At the MACE-MPA-0 (machine-learned potential) level, ordered InP0.25As0.5Sb0.25 (space group Pmm2) shows a mean atomic volume of 30 Å3/atom.
According to PBE, a W dopant on a Nb site (WNb) in TaNbCN (space group R3m) (1 out of 7) has an average DOS within approximately ±0.4 eV of the Fermi level of 0.292 states/eV per atom.